DFT results

* hexagonal YTaN2 [P63/mmc, No. 194]: DFT-HSE06 lowest optical-branch frequency at the BZ center (negative for an imaginary mode) 99.82 cm-1
* hexagonal TaAs [P-62m, No. 189]: DFT-HSE06 lowest optical-branch frequency at the BZ center (negative for an imaginary mode) 27.84 cm-1
* LaEuPo2 [P4/mmm]: HSEsol lowest optical-branch frequency at the BZ center (negative for an imaginary mode) 38.81 cm-1
* rhombohedral Pd3O8 [R-3, No. 148]: SevenNet-l3i5 (machine-learned potential) lowest optical-branch frequency at the BZ center (negative for an imaginary mode) 121.4 cm-1
* hexagonal ZrPtGa [P63/mmc, No. 194], ε_[11-20] = +1.5%, uniaxial: SOGGA lowest optical-branch frequency at the BZ center (negative for an imaginary mode) 72.74 cm-1
* hexagonal CsBaCO3F [P-6m2, No. 187]: DFT-r2SCAN lowest optical-branch frequency at the BZ center (negative for an imaginary mode) 68.20 cm-1, average high-frequency dielectric constant 2.432, zero-frequency electronic refractive index (directional average) 1.560, double refraction (ne − no) -0.099
* tetragonal Al5P4Sb [I-4m2, No. 119]: DFT-r2SCAN lowest optical-branch frequency at the BZ center (negative for an imaginary mode) 72.59 cm-1, κl,avg (300 K) 35.30 W/mK, lattice contribution to the thermal conductivity normal to the c axis at 300 K 44.73 W/mK, Tr(κL)/3 at 300 K with zero isotopic mass variance 35.62 W/mK
* monoclinic BaSrH3Cl [C2/m, No. 12]: PET-OMat-S (machine-learned potential) lowest optical-branch frequency at the BZ center (negative for an imaginary mode) 66.05 cm-1
* cubic ScPtPdIn [F-43m, No. 216]: MACE-MPA-0 (machine-learned potential) lowest optical-branch frequency at the BZ center (negative for an imaginary mode) 76.71 cm-1
* orthorhombic Mg2Zn2S3Te [Amm2, No. 38], 4 GPa: PET-OMat-S (machine-learned potential) lowest optical-branch frequency at the BZ center (negative for an imaginary mode) 38.12 cm-1
* trigonal Li3YSc2S3Te3 [P31m, No. 157]: PET-OMAD-S (machine-learned potential) lowest optical-branch frequency at the BZ center (negative for an imaginary mode) 63.31 cm-1
* Bi2Sb4O8S [P-1]: DFT-PBEsol lowest optical-branch frequency at the BZ center (negative for an imaginary mode) 58.16 cm-1
* orthorhombic Ta5NbN6 [Imm2, No. 44]: PET-MAD-S 1.6 (machine-learned potential) lowest optical-branch frequency at the BZ center (negative for an imaginary mode) 150.8 cm-1
* monoclinic InAlS2 [Cm, No. 8]: r2SCAN+rVV10 lowest optical-branch frequency at the BZ center (negative for an imaginary mode) 32.37 cm-1
* tetragonal Mg3Sc2Rh [P4/mmm, No. 123]: DFT-r2SCAN lowest optical-branch frequency at the BZ center (negative for an imaginary mode) 92.97 cm-1
* cubic TiTaNb2 [Fm-3m, No. 225]: DFT (LDA) lowest optical-branch frequency at the BZ center (negative for an imaginary mode) 137.4 cm-1
* K2BaSnI6 [R3], -1.6% uniaxial strain along [11-20]: DFT-PBEsol lowest optical-branch frequency at the BZ center (negative for an imaginary mode) 24.78 cm-1
* orthorhombic CuInTe2 [Pmn21, No. 31]: PET-MAD-S 1.6 (machine-learned potential) lowest optical-branch frequency at the BZ center (negative for an imaginary mode) 37.70 cm-1, κl,avg (300 K) 4.330 W/mK, Tr(κL)/3 at 300 K with zero isotopic mass variance 4.364 W/mK; vs expt.: CuInTe2 (chalcopyrite, I-42d): thermal conductivity 4.9 W/(m K) (300 K)
* orthorhombic BeCd4SSe4 [Imm2, No. 44]: PET-OMAD-S (machine-learned potential) lowest optical-branch frequency at the BZ center (negative for an imaginary mode) 32.54 cm-1, κl,avg (300 K) 3.864 W/mK, Tr(κL)/3 at 300 K with zero isotopic mass variance 3.929 W/mK
* RbRhS2 [R-3m]: DFT (LDA) lowest optical-branch frequency at the BZ center (negative for an imaginary mode) 89.64 cm-1
* Ba2AgMg [Amm2]: SevenNet-l3i5 (machine-learned potential) lowest optical-branch frequency at the BZ center (negative for an imaginary mode) 40.43 cm-1
* rhombohedral Ca2Co3Cu [R-3m, No. 166]: MACE-MPA-0 (machine-learned potential) lowest optical-branch frequency at the BZ center (negative for an imaginary mode) 74.51 cm-1
* orthorhombic Fe2NiPd [Cmmm, No. 65]: DFT-PBEsol lowest optical-branch frequency at the BZ center (negative for an imaginary mode) 122.3 cm-1
* Ta2Al [I4/mmm]: DFT-PBEsol lowest optical-branch frequency at the BZ center (negative for an imaginary mode) 146.2 cm-1